HSE06 ΔSCF on r2SCAN geometries run on 4H-silicon carbide, substitutional B on the Si site paired with substitutional Cl on the C site (B_Si–Cl_C), 4H polytype, charge 0, on the C site with 4 Si at 1.88 to 1.90 Å and the Si site with 4 C at 1.88 to 1.89 Å, atom: B with 3 C at 1.64 to 1.65 Å, part of the defect (remark: such values missed their lab check, which had only other elements) finished: core-level B 1s binding-energy shift (relative to B on Si's site at charge -1) = 0.61 eV
PBEsol ΔSCF on r2SCAN+rVV10 geometries run on pristine Cu(111), B atom (in BCl2; bonded to 2 Cl, and to 3 Cu of the surface) of the adsorbed product of the step BCl3 → BCl2* + Cl*, coverage 1.14 per nm² (remark: not checked against measurements; the product may have lower forms) finished: core-level B 1s binding-energy shift (relative to B bonded to 3 Cl in gaseous BCl3, after adding the adsorbate-free surface's work function) = -4.46 eV
HSE06 ΔSCF on r2SCAN geometries run on gallium arsenide, substitutional B on the Ga site paired with substitutional Cu on the Ga site (B_Ga–Cu_Ga), charge -2, atom: B with 4 As at 2.14 to 2.18 Å, part of the defect (remark: such values missed their lab check, which had only other elements; one k-point can split like atoms by about 0.3 eV) finished: core-level B 1s binding-energy shift (relative to B on Ga's site at charge 0) = -0.60 eV
r2SCAN ΔSCF run on boron nitride (space group F-43m, no. 216), substitutional Mg on the B site paired with a N vacancy defect (Mg_B–Vac_N), charge -2, atom: B with 1 N at 1.55 Å, 2 B at 1.86 to 1.87 Å and 1 Mg at 2.03 Å, 1.0 Å from the defect (remark: such values missed their lab check, which had only other elements; the ground state's spin is unsure) finished: core-level B 1s binding-energy shift (relative to the perfect crystal) = -2.98 eV, initial-state part of the B 1s shift (relative to the perfect crystal) = -1.92 eV, final-state (screening) part of the B 1s shift (relative to the perfect crystal) = -1.06 eV
HSE06 ΔSCF on r2SCAN geometries run on zinc-blende InP (space group F-43m), B on In's site next to interstitial H, charge -1, atom: B with 1 H at 1.21 Å and 3 P at 2.05 Å, part of the defect (remark: such values missed their lab check, which had only other elements; one k-point can split like atoms by about 0.3 eV) finished: core-level B 1s binding-energy shift (relative to B on In's site at charge 0) = -1.26 eV
PBEsol ΔSCF on r2SCAN geometries run on aluminum nitride, substitutional B on the Al site paired with substitutional Hf on the Al site (B_Al–Hf_Al), charge +1, atom: B with 4 N at 1.63 to 1.69 Å, part of the defect (remark: such values missed their lab check, which had only other elements) finished: core-level B 1s binding-energy shift (relative to B on Al's site at charge 0) = 0.47 eV
RPBE ΔSCF on r2SCAN+rVV10 geometries run on pristine Pd(111), B atom (in B2H5; bonded to 3 H and B, and to 2 Pd of the surface; one of 2 alike) of reacted B2H6 (split into B2H5 (on Pd) and H (on Pd)), coverage 0.95 per nm² (remark: not checked against measurements; other products may be lower) finished: core-level B 1s binding-energy shift (relative to B bonded to 4 H and B in gaseous B2H6, after adding the adsorbate-free surface's work function) = -2.94 eV
PBEsol ΔSCF on r2SCAN+rVV10 geometries run on clean (10-10) surface of β-Si3N4, B atom (bonded to 3 Cl, and to N of the surface) of intact adsorbed BCl3, coverage 0.76 per nm² (remark: not checked against measurements; at best metastable, as a reacted form is lower; a bond of the surface opens; less sure, as electrons probably drifted into a level that the hole pulls down) finished: core-level B 1s binding-energy shift (relative to B bonded to 3 Cl in gaseous BCl3) = 0.17 eV
r2SCAN ΔSCF on r2SCAN+rVV10 geometries run on pristine Al(111), B atom (in B2H5; bonded to 4 H and B) of the adsorbed product of the step B2H6 → H* + B2H5* (B2H6 dissociates at its B-H bond), coverage 0.91 per nm² (remark: not checked against measurements; the product may have lower forms) finished: core-level B 1s binding-energy shift (relative to B bonded to 4 H and B in gaseous B2H6, after adding the adsorbate-free surface's work function) = -3.22 eV, initial-state part of the B 1s shift (relative to B bonded to 4 H and B in gaseous B2H6, after adding the adsorbate-free surface's work function) = -0.13 eV, final-state (screening) part of the B 1s shift (relative to B bonded to 4 H and B in gaseous B2H6, after adding the adsorbate-free surface's work function) = -3.09 eV
PBEsol ΔSCF on r2SCAN geometries run on c-boron arsenide, As on the B site paired with substitutional Be on the B site (As_B–Be_B), charge +1, atom: B with 4 As at 2.05 to 2.07 Å, 3.5 Å from the defect (remark: such values missed their lab check, which had only other elements; one k-point can split like atoms by about 0.3 eV) finished: core-level B 1s binding-energy shift (relative to the perfect crystal) = 0.55 eV
r2SCAN ΔSCF on r2SCAN+rVV10 geometries run on hydroxylated (0001) surface of α-Al2O3 with OH coverages of 5.1 nm⁻² (terminal) and 5.1 nm⁻² (bridging), B atom (in BCl2; bonded to 2 Cl, and to 2 O of the surface) of reacted BCl3 (split into BCl2 (on O) and Cl (on Al)), coverage 0.73 per nm² (remark: not checked against measurements; other products may be lower) finished: core-level B 1s binding-energy shift (relative to B bonded to 3 Cl in gaseous BCl3) = -1.14 eV, initial-state part of the B 1s shift (relative to B bonded to 3 Cl in gaseous BCl3) = -0.38 eV, final-state (screening) part of the B 1s shift (relative to B bonded to 3 Cl in gaseous BCl3) = -0.76 eV
PBEsol ΔSCF on r2SCAN+rVV10 geometries run on clean (010) surface of β-Ga2O3, B atom (in B2H5; bonded to 3 H and B, and to O of the surface) of reacted B2H6 (split into B2H5 (on O) and H (on Ga)), coverage 0.73 per nm² (remark: not checked against measurements; the surface is metastable, as it has a lower form; other products may be lower) finished: core-level B 1s binding-energy shift (relative to B bonded to 4 H and B in gaseous B2H6) = 0.45 eV